{"compound": "P at the Σ5 (310)[001] symmetric tilt grain boundary in fcc Ir", "system": "interstitial occupancy, solute areal density of 1.07×10¹⁴ cm⁻²", "method": "LAK + Landauer transport", "remark": "the same calculation in r2SCAN missed its lab check on pure metals' clean boundaries; may not be converged", "ΔRA relative to the clean boundary [fΩ m²]": -0.007, "areal resistance [fΩ m²]": 0.813, "electron reflection coefficient R (mean) [%]": 62.1, "area-normalized Landauer conductance [×10¹⁵ S/m²]": 0.7634}
{"compound": "O at the (10-13)[1-210] symmetric tilt grain boundary in hcp Ru", "system": "interstitial occupancy, solute areal density of 1.5×10¹⁴ cm⁻²", "method": "LAK + Landauer transport", "remark": "the same calculation in r2SCAN missed its lab check on pure metals' clean boundaries; may not be converged", "ΔRA relative to the clean boundary [fΩ m²]": 0.060, "areal resistance [fΩ m²]": 0.379, "electron reflection coefficient R (mean) [%]": 40.2, "area-normalized Landauer conductance [×10¹⁵ S/m²]": 1.060}
{"compound": "Sn-doped Σ3 (110) twist grain boundary of bcc Mo", "system": "on Mo sites, solute coverage 4.75 atoms/nm²", "method": "r2SCAN + Landauer transport", "remark": "this method missed its lab check on pure metals' clean boundaries; may not be converged", "ΔRA relative to the clean boundary [fΩ m²]": 0.659, "areal resistance [fΩ m²]": 1.42, "electron reflection coefficient R (mean) [%]": 62.2, "area-normalized Landauer conductance [×10¹⁵ S/m²]": 0.4380}
{"compound": "substitutional W on Co sites at the Σ11 (113)[1-10] STGB in fluorite CoSi2", "system": "segregant areal density 1.07 nm^-2", "method": "r2SCAN + Landauer transport", "remark": "this method missed its lab check on pure metals' clean boundaries; may not be converged", "ΔRA relative to the clean boundary [fΩ m²]": -0.24, "areal resistance [fΩ m²]": 1.74, "electron reflection coefficient R (mean) [%]": 58.3, "area-normalized Landauer conductance [×10¹⁵ S/m²]": 0.3342}
{"compound": "C at the asymmetric 52.2° grain boundary (3 -4 0)/(2 -11 10) (Σ75) in bcc W", "system": "lowest arrangement found, 2.66 solute atoms per nm²", "method": "LAK + Landauer transport", "remark": "the same calculation in r2SCAN missed its lab check on pure metals' clean boundaries", "ΔRA relative to the clean boundary [fΩ m²]": -0.096, "areal resistance [fΩ m²]": 1.91, "mean electron reflectance with the (3 -4 0) grain as the incident side [%]": 57.6, "mean electron reflectance with the (2 -11 10) grain as the incident side [%]": 57.4, "area-normalized Landauer conductance [×10¹⁵ S/m²]": 0.3012}
{"compound": "cobalt-containing Σ = 7 (321)[-111] symmetrical tilt boundary in face-centred cubic Rh", "system": "on Rh sites, solute coverage 1.23 atoms/nm²", "method": "LDA + Landauer transport", "remark": "the same calculation in r2SCAN missed its lab check on pure metals' clean boundaries; what a magnetic solute adds depends strongly on the functional; may not be converged", "ΔRA relative to the clean boundary [fΩ m²]": -0.002, "areal resistance [fΩ m²]": 0.503, "electron reflection coefficient R (mean) [%]": 53.6, "area-normalized Landauer conductance [×10¹⁵ S/m²]": 1.066}
{"compound": "L12 Al3Sc Σ5 (310)[001] STGB containing Ti substituted for Al", "system": "segregant areal density 1.89 nm^-2", "method": "r2SCAN + Landauer transport", "remark": "this method missed its lab check on pure metals' clean boundaries; what a magnetic solute adds depends strongly on the functional; the functionals differ on the solute's moment; may not be converged", "ΔRA relative to the clean boundary [fΩ m²]": 0.080, "areal resistance [fΩ m²]": 1.87, "electron reflection coefficient R (mean) [%]": 52.0, "area-normalized Landauer conductance [×10¹⁵ S/m²]": 0.2777}
{"compound": "B segregated to the Σ11 (113)[1-10] symmetric tilt GB in face-centred cubic Cu", "system": "interstitial occupancy, solute areal density of 1.18×10¹⁴ cm⁻²", "method": "r2SCAN + Landauer transport", "remark": "this method missed its lab check on pure metals' clean boundaries; may not be converged", "ΔRA relative to the clean boundary [fΩ m²]": 0.0851, "areal resistance [fΩ m²]": 0.150, "electron reflection coefficient R (mean) [%]": 14.5, "area-normalized Landauer conductance [×10¹⁵ S/m²]": 0.9691}
{"compound": "Sn substitutionals on Ti sites at the (011) TB in C54 TiSi2", "system": "0.88 solute atoms nm⁻², cell setting with a shortest and c longest", "method": "PBEsol + Landauer transport", "remark": "the same calculation in r2SCAN missed its lab check on pure metals' clean boundaries; may not be converged", "ΔRA relative to the clean boundary [fΩ m²]": 0.409, "areal resistance [fΩ m²]": 1.19, "electron reflection coefficient R (mean) [%]": 42.2, "area-normalized Landauer conductance [×10¹⁵ S/m²]": 0.3536}
{"compound": "Ta substituting for Cu at the (101)[010] symmetric tilt grain boundary in θ-CuAl2", "system": "1.08 solute atoms per nm²", "method": "PBEsol + Landauer transport", "remark": "the same calculation in r2SCAN missed its lab check on pure metals' clean boundaries; a lower structure of the clean boundary exists; may not be converged", "ΔRA relative to the clean boundary [fΩ m²]": 0.206, "areal resistance [fΩ m²]": 0.843, "electron reflection coefficient R (mean) [%]": 46.0, "area-normalized Landauer conductance [×10¹⁵ S/m²]": 0.5461}
{"compound": "substitutional Ti on Ni sites at the Σ3 (112)[1-10] STGB in CsCl-structured NiAl", "system": "segregant areal density 2.49 nm^-2", "method": "r2SCAN + Landauer transport", "remark": "this method missed its lab check on pure metals' clean boundaries; may not be converged", "ΔRA relative to the clean boundary [fΩ m²]": 0.4, "areal resistance [fΩ m²]": 0.691, "electron reflection coefficient R (mean) [%]": 42.0, "area-normalized Landauer conductance [×10¹⁵ S/m²]": 0.6078}
{"compound": "substitutional Mg on Al sites at the Σ3 (112)[1-10] STGB in CsCl-structured RuAl", "system": "segregant areal density 4.59 nm^-2", "method": "LAK + Landauer transport", "remark": "the same calculation in r2SCAN missed its lab check on pure metals' clean boundaries; may not be converged", "ΔRA relative to the clean boundary [fΩ m²]": 0.114, "areal resistance [fΩ m²]": 0.811, "electron reflection coefficient R (mean) [%]": 52.5, "area-normalized Landauer conductance [×10¹⁵ S/m²]": 0.6476}